Computed values

We ran DFT-PBEsol on orthorhombic AgAsIn3SbSe2 (Pmm2) (1 + 1 superlattice) and found that its E_form is -0.23 eV/atom.

When tetragonal MgSb4Sn2Zn (I-4) (1 + 1 superlattice) is calculated with r2SCAN+D3(BJ) (remark: doubtful: it includes the strain energy of another functional's geometry), the E_form is -0.12 eV/atom.